Computed values

RPBE + transition-state theory with r2SCAN vibrations gives the iridium vacancy at the silicon-terminated (011) face of IrSi in the MnP structure (ideal cut, lowest-energy termination) (remark: the same calculation in r2SCAN missed its lab check on pure metals' adatoms; the perfect crystal would probably distort at 0 K; a lower path may exist; the crystal distorts easily, so it may depend on the cell; may not be converged with the cell's size) a lg(δD) for surface mass transport parallel to [100], δD in cm³/s, T = 100 °C, stoichiometric crystal of -53.2, a lg(δD) for surface mass transport parallel to [100], δD in cm³/s, T = 300 °C, stoichiometric crystal of -37.4 and a lg(δD) for surface mass transport parallel to [100], δD in cm³/s, T = 400 °C, stoichiometric crystal of -33.0.